{"formula": "hexagonal La2O3", "sg": "P-3m1", "case": "Ge on La's site next to N on O's site", "xc": "HSE06", "remark": "Ge_La–N_O(+8) may not be converged; shallow levels aren't counted", "highest stable charge [e]": 8}
{"formula": "zinc-blende SiGe", "sg": "F-43m, cubic", "case": "complex formed by boron substituting for silicon and a missing silicon atom (B_Si–v_Si), modeled as an ordered alloy", "xc": "HSE06", "remark": "B_Si–v_Si(+1) can rearrange into a lower defect; B_Si–v_Si can rearrange into a lower defect; shallow levels aren't counted", "highest stable charge [e]": 1}
{"formula": "4H-SiC", "sg": "P63mc", "case": "Cl on C's site next to Ti on Si's site", "xc": "HSE06", "remark": "shallow levels aren't counted", "highest stable charge [e]": 3, "lowest stable charge [e]": -1}
{"formula": "monoclinic zirconium(IV) oxide", "case": "complex formed by magnesium substituting for zirconium and scandium substituting for zirconium (Mg_Zr–Sc_Zr)", "xc": "HSE06", "remark": "the host may rearrange around Mg_Zr–Sc_Zr(0); shallow levels aren't counted", "highest stable charge [e]": 0}